Cd2H2La2Sr [I4/mmm] by LDA → volume per atom 23 Å^3/atom
CsGeLaS4 [P21] by PBEsol → volume per atom 28 Å^3/atom
Rb3BN2 [Pnnm] by r²SCAN+rVV10 → volume per atom 21 Å^3/atom
CaSi2Tc2 [I4/mmm] by PBEsol → volume per atom 17 Å^3/atom